Relaxed structures from a DFT study of CO adsorbed on Al/Co-terminated CoAl(110) precovered with 13.2 Al per nm²

They can include metastable forms and reference structures, such as a clean host or a free molecule. Learned potentials proposed many of the starting structures, and made any amorphous part.

A slab (Al44CCo32O), relaxed in rev-vdW-DF2 with the first 32 atoms held:
78
Lattice="9.8332 0 0 -3.2777 9.2708 0 0 0 22.5" pbc="T T F"
Al 0 0 6
Co 2.458 0 6
Al 4.917 0 6
Co 7.375 0 6
Co -0.819 2.318 6
Al 1.639 2.318 6
Co 4.097 2.318 6
Al 6.555 2.318 6
Al -1.639 4.635 6
Co 0.819 4.635 6
Al 3.278 4.635 6
Co 5.736 4.635 6
Co -2.458 6.953 6
Al 0 6.953 6
Co 2.458 6.953 6
Al 4.917 6.953 6
Co 0.819 1.159 8.007
Al 3.278 1.159 8.007
Co 5.736 1.159 8.007
Al 8.194 1.159 8.007
Al 0 3.477 8.007
Co 2.458 3.477 8.007
Al 4.917 3.477 8.007
Co 7.375 3.477 8.007
Co -0.819 5.794 8.007
Al 1.639 5.794 8.007
Co 4.097 5.794 8.007
Al 6.555 5.794 8.007
Al -1.639 8.112 8.007
Co 0.819 8.112 8.007
Al 3.278 8.112 8.007
Co 5.736 8.112 8.007
Co 2.46 0 10
Al 4.91 0.002 10.04
Co -0.813 2.327 9.993
Al 1.64 2.321 10.027
Co 4.097 2.321 9.999
Al 6.547 2.318 10.019
Al -1.636 4.638 10.027
Co 0.815 4.629 10.014
Al 3.28 4.642 10.037
Co 5.736 4.637 10
Al 4.921 6.948 10.04
Co -2.455 6.954 9.999
Al 0.005 6.957 10.037
Co 2.459 6.954 10.002
Al -3.274 9.263 10.019
Co 4.089 9.26 9.986
Al 8.189 1.152 11.899
Al 3.291 1.17 11.982
Al 4.894 3.48 11.987
Al 1.639 5.795 11.974
Al 6.561 5.81 11.982
Al -1.628 8.092 11.986
Al 3.275 8.108 11.963
Co 0.857 1.121 12.055
Co 5.739 1.18 12.12
Al -0.024 3.442 12.054
Co 2.451 3.467 12.083
Co 7.327 3.5 12.056
Co -0.826 5.785 12.084
Co 4.131 5.79 12.142
Co 0.803 8.143 12.143
Co 5.755 8.122 12.119
Al 9.584 0.239 14.066
Al 6.865 2.162 14.067
Al 1.465 2.511 14.105
Al -1.397 4.534 14.106
Al 2.933 4.868 14.154
Al 0.336 6.705 14.155
Al 4.503 7.263 14.192
Al 2.071 8.984 14.193
Al 5.671 4.684 14.411
Al -0.75 9.225 14.41
Al 4.192 2.264 14.479
Al 7.294 7.023 14.479
C -0.433 2.862 14.614
O 8.575 1.696 14.846

A slab (Al44CCo32O), relaxed in rev-vdW-DF2 with the first 32 atoms held:
78
Lattice="9.8332 0 0 -3.2777 9.2708 0 0 0 22.5" pbc="T T F"
Al 0 0 6
Co 2.458 0 6
Al 4.917 0 6
Co 7.375 0 6
Co -0.819 2.318 6
Al 1.639 2.318 6
Co 4.097 2.318 6
Al 6.555 2.318 6
Al -1.639 4.635 6
Co 0.819 4.635 6
Al 3.278 4.635 6
Co 5.736 4.635 6
Co -2.458 6.953 6
Al 0 6.953 6
Co 2.458 6.953 6
Al 4.917 6.953 6
Co 0.819 1.159 8.007
Al 3.278 1.159 8.007
Co 5.736 1.159 8.007
Al 8.194 1.159 8.007
Al 0 3.477 8.007
Co 2.458 3.477 8.007
Al 4.917 3.477 8.007
Co 7.375 3.477 8.007
Co -0.819 5.794 8.007
Al 1.639 5.794 8.007
Co 4.097 5.794 8.007
Al 6.555 5.794 8.007
Al -1.639 8.112 8.007
Co 0.819 8.112 8.007
Al 3.278 8.112 8.007
Co 5.736 8.112 8.007
Al 0.007 0.015 10.014
Co 2.458 0.005 10.001
Co 7.373 0.002 9.986
Co -0.808 2.33 9.995
Co 4.101 2.315 10.015
Al 6.561 2.325 10.015
Co 0.821 4.634 10.006
Co 5.731 4.634 10.001
Al -1.641 4.652 10.036
Co 2.45 6.938 9.995
Al 4.905 6.942 10.014
Al -0.016 6.95 10.036
Co 7.363 6.961 10.002
Al 1.633 9.264 10.015
Al 1.649 2.323 10.054
Al 3.276 4.624 10.054
Al 3.272 1.151 11.998
Co 5.735 1.159 12.041
Al 8.19 1.175 11.956
Al -0.003 3.501 11.966
Al 4.922 3.485 11.998
Al 1.615 5.788 11.966
Al 6.536 5.789 11.988
Al -1.64 8.132 11.988
Al 3.261 8.111 11.956
Co 5.737 8.111 12.007
Co 0.813 1.158 12.127
Co 7.367 3.483 12.067
Co 4.096 5.801 12.126
Co 0.81 8.117 12.067
Co 2.49 3.454 12.222
Co -0.885 5.841 12.167
Al 9.623 0.057 14.036
Al 4.795 7.129 14.034
Al 6.661 2.285 14.067
Al 1.702 9.182 14.066
Al 1.048 2.607 14.245
Al -1.259 4.304 14.176
Al 2.809 5.096 14.245
Al 0.44 6.704 14.176
Al 3.797 2.53 14.394
Al -2.273 6.823 14.419
Al 2.37 0.064 14.551
Al 5.649 4.696 14.551
C 6.797 0.406 14.701
O 4.624 8.895 14.947

A slab (Al44Co32), relaxed in rev-vdW-DF2 with the first 32 atoms held:
76
Lattice="9.8332 0 0 -3.2777 9.2708 0 0 0 22.5" pbc="T T F"
Al 0 0 6
Co 2.458 0 6
Al 4.917 0 6
Co 7.375 0 6
Co -0.819 2.318 6
Al 1.639 2.318 6
Co 4.097 2.318 6
Al 6.555 2.318 6
Al -1.639 4.635 6
Co 0.819 4.635 6
Al 3.278 4.635 6
Co 5.736 4.635 6
Co -2.458 6.953 6
Al 0 6.953 6
Co 2.458 6.953 6
Al 4.917 6.953 6
Co 0.819 1.159 8.007
Al 3.278 1.159 8.007
Co 5.736 1.159 8.007
Al 8.194 1.159 8.007
Al 0 3.477 8.007
Co 2.458 3.477 8.007
Al 4.917 3.477 8.007
Co 7.375 3.477 8.007
Co -0.819 5.794 8.007
Al 1.639 5.794 8.007
Co 4.097 5.794 8.007
Al 6.555 5.794 8.007
Al -1.639 8.112 8.007
Co 0.819 8.112 8.007
Al 3.278 8.112 8.007
Co 5.736 8.112 8.007
Co 2.456 0.003 9.999
Al 1.636 2.32 10.014
Co 4.094 2.319 9.999
Al 6.544 2.31 10.028
Co 9.013 2.316 9.996
Al -1.636 4.634 10.014
Co 0.82 4.637 9.997
Al 3.289 4.643 10.028
Co 5.74 4.634 9.999
Co -2.456 6.95 9.999
Al 0.003 6.966 10.028
Co 2.463 6.96 9.999
Co 4.092 9.264 9.999
Al 6.552 9.258 10.027
Al 4.908 0.006 10.052
Al 4.925 6.947 10.052
Al 8.185 1.145 11.956
Co 0.813 1.165 12.034
Al 3.274 1.161 11.994
Al 0 3.477 12.023
Co 2.452 3.48 12.037
Al 4.918 3.476 11.992
Co 7.383 3.473 12.035
Co -0.815 5.79 12.038
Al 1.649 5.808 11.955
Al 6.559 5.792 11.994
Al -1.64 8.113 11.992
Al 3.277 8.111 11.963
Co 5.716 1.184 12.141
Co 4.118 5.768 12.142
Co 0.787 8.123 12.143
Co 5.766 8.101 12.14
Al 1.634 2.319 14.041
Al -1.635 4.63 14.042
Al 9.5 0.396 14.152
Al 7.042 2.134 14.153
Al 2.78 4.826 14.157
Al 0.347 6.547 14.158
Al 4.408 7.316 14.214
Al 2.152 8.911 14.215
Al 4.323 2.187 14.412
Al 5.503 4.77 14.411
Al 7.179 7.121 14.412
Al -0.613 9.095 14.411
